Computed values

With PBEsol, we obtain for the (0001) Co2AlSi2 surface (space group No. 164) (18.5 Å thin film) a workfunction of 4.96 eV.

Calculations on the (100) ordered InSe0.5S0.5 surface (space group No. 31) (4.1 Å thin film) with PBE yield a surface energy γ of 0.19 J/m^2.

Calculations on a neutral Se vacancy (site 2 of 2) in gamma-InSe (space group R3m) (28-atom cell, Se-rich) with PBE+D3(BJ) yield a formation enthalpy of 2.25 eV.

With r2SCAN, we obtain for the (001) BaCuO2 surface (space group No. 63) (8.0 Å thin film) a theoretical band gap Eg of 0.76 eV.